DFT (r2SCAN) predicts that HfSn3O8 (space group P-42m) (at 4 GPa) has an orientationally averaged effective hole mass (harmonic average) of 1.285 m_e.